r2SCAN ΔSCF on HSE06 geometries gives a Si atom (bonded to 3 Si at 2.30 to 2.42 Å; 2.5 Å from the defect's centre; 2.3 Å into the Si from the interface) at a Si vacancy with added 2 H (charge -1; spin moment 1 μB; 3.4 Å into the Si from the interface) in a stack of SiO2 on Si(001) (model 3) (remark: atoms' shifts narrowly missed their lab check; one small model of the interface; the mean of any spin-split line; the frozen core made Si's shifts 12% too large in test molecules) a defect-induced shift in the Si 2p binding energy of the same atom of -1.02 eV.
r2SCAN+rVV10 with HSE06 band edges + a hydrogenic model with r2SCAN's band mass gives a Hf-for-Bi substitution in paraguanajuatite (Bi2Se3) (dopant-favourable growth limit, (Δμ_Hf, Δμ_Bi) = (-3.17, 0) eV with respect to the elements) (remark: not checked against measurements) a defect formation energy of the 0 charge state for EF at the valence band edge of 0.52 eV.
RPBE//r2SCAN+rVV10 predicts that a neutral As atom on Si's site in 4H-SiC(11-20) with an adlayer of H (calculated in a cell of 1.07 square nanometers) (remark: r2SCAN+rVV10 missed its lab check) has a surface segregation energy from the fifth layer, negative if favourable of -0.83 eV, a segregation energy from the fifth atomic layer to the second atomic layer (negative if favourable) of 0.07 eV, an E_seg (layer 5 → layer 3), negative if favourable of 0.02 eV, a segregation energy from the fifth atomic layer to the fourth atomic layer (negative if favourable) of 0.00 eV and a segregation energy from the fifth atomic layer to the top atomic layer, with that site's H gone to the gas as ½ H2 (negative if favourable) of -2.56 eV.
LAK with a full core hole on r2SCAN geometries gives an O atom (neighbours Ga at 1.92 Å (which has 3 O), In at 2.15 Å (5 O), In at 2.23 Å (6 O), In at 2.39 Å (6 O); 3.2 Å from the defect) at an O vacancy (charge 0; the missing O was bonded to 1 In, 1 Ga and 1 Zn; nearest metals Ga at 1.5 Å, In at 1.9 Å, Zn at 2.5 Å, Ga at 3.4 Å and Zn at 3.5 Å) in a-InGaZnO (In:Ga:Zn = 2:1:1) (spectrum broadened by 1 eV, photon energies calibrated using the experimental ZnO peak) (remark: not checked against measurements; a learned potential made the glass) an oxygen K-edge photoabsorption cross section at peak 1 of 3 of 0.81 Mb, an O K-edge XAS peak cross-section (peak 2 of 3) of 1.07 Mb and a σ_peak (O K-edge XAS, peak 3 of 3) of 0.34 Mb.